Q: What does DFT-r2SCAN give for Nb2V2CrMoAl2 (Pm) (superlattice, 1/1 stacking) (remark: doubtful)?
A: The density is 6.674 g/cm³, the mean distance to the nearest neighbour is 2.520 Å, the lattice constant a is 4.919 Å, the lattice constant b is 4.988 Å, the lattice constant c is 4.965 Å and the β of the conventional cell is 90.41 °.

Q: What does DFT (LDA) give for PdPtNi2Ge2 (P4mm) (superlattice, 1/1 stacking) (remark: doubtful: it includes the strain energy of another functional's geometry)?
A: The formation energy is -0.46 eV/atom.

Task: estimate the DFT-r2SCAN result for Nb2Ir3Ru3 (P-3m1) (2 + 2 superlattice).
Answer: density of states within about 0.4 eV of the Fermi level 0.928 states/eV per atom

Task: estimate the DFT-HSE06 result for HfTiW4N2 (P21/m) (superlattice, 2/2 stacking).
Answer: density of states within about 0.4 eV of the Fermi level 0.436 states/eV per atom

Task: estimate the MS-B86bl result for AgAuC2O6 (R-3) (superlattice, 1/1 stacking) (remark: doubtful: it includes the strain energy of another functional's geometry).
Answer: formation energy -0.55 eV/atom

Task: estimate the r²SCAN+D3(BJ) result for YLuTa2S8 (P2/m) (superlattice, 2/2 stacking).
Answer: volume 22.6 Å³/atom

Task: estimate the DFT-PBEsol result for Ti4CN (Pmma) (superlattice, 2/2 stacking).
Answer: density of states within about 0.4 eV of the Fermi level 0.616 states/eV per atom

Q: What does MACE-MPA-0 (machine-learned potential) give for Cr2B3 (Cmcm)?
A: The formation energy is -0.44 eV/atom.